Si0.5Ge0.5(100)-2×1 with 1 ML of H (one on every dimer atom), C atom (bonded to 2 N, and to Si of the surface) of intact adsorbed 1,3-dimethylimidazol-2-ylidene, θ = 0.82 nm⁻²
functional: r²SCAN+rVV10
remark: one random arrangement of the alloy; at best metastable, as a reacted form is lower; a bond of the surface opens
shortest bond length C-N: 1.35 Å
longest bond length C-N: 1.36 Å
bond length C-Si (to the surface): 1.92 Å
height above the adsorbate-free surface's top heavy atom: 1.8 Å